TiC (Fm-3m), Na migration by the interstitial mechanism by r2SCAN meta-GGA -> Bader charge on Na at the saddle point 0.71 e, local magnetic moment on Na in the transition state 0 μB, transition-state relaxation volume 19.3 Å3, minimum Na-C distance at the transition state 1.96 Å, minimum Na-Ti distance at the transition state 2.13 Å
diamond cubic elemental silicon, pair made of an interstitial Cl atom and substitutional Bi (Cl$_\text{i}$–Bi$_\text{Si}$), net magnetization 0 μB (q = +2), 1 μB (q = +1) by r2SCAN meta-GGA (remark: one charge is never the lowest (negative U); the pair isn't bound at some charges; such energies were too low in their lab check) -> vertical photoionization energy for electron emission from charge state +1 0.56 eV, E$_{em}$ for hole capture at q = +1 (vertical, if radiative) 0.21 eV